Simulation summary

DD-r2SCANH gives layered hexagonal MoMgN₂ (+1.6% uniaxial strain along [11-20], other dimensions held) a calculated band gap of 1.10 eV.

r2SCAN+SOC gives tetragonal TiZrSr₂N₄ (P4mm) a calculated band gap of 1.25 eV.

r2SCAN+rVV10 gives orthorhombic Zn₃Ca₂SrBa₆ (Cmm2) (+3% biaxial strain in the (001) plane) a calculated band gap of 0.00 eV.

HSE06 predicts that Ba3Al2MoO9 (P-3m1) has a calculated band gap of 3.04 eV.

PBEsol+DMFT predicts that cubic GaCoRe₂ (F-43m) has a calculated band gap of 0.00 eV.

HSEsol predicts that TiNb3 (P4/nmm) has a calculated band gap of 0.00 eV.

HSE06 predicts that orthorhombic PtRb₂Se₂ (Immm) (on the lattice of Rb2PtS2) has a calculated band gap of 2.09 eV.

HSE06 gives ZnMnP (P4/nmm) (remark: doubtful: it relaxed to a cell whose proportions differ from the given one's by over 8%) a calculated band gap of 0.00 eV.

HSE03 predicts that trigonal MoZrSe₃Te (P3m1) (+0.5% biaxial strain in the (0001) plane) has a calculated band gap of 0.00 eV.

rSCAN predicts that monoclinic Pb₅SrS₆ (C2/m) (at 1.5 GPa) has a calculated band gap of 1.25 eV.

HSE06 predicts that MgNi3Ag2 (P-3m1) has a calculated band gap of 0.00 eV.

vdW-DF-cx gives SrCo3Al2 (P6/mmm) a calculated band gap of 0.00 eV.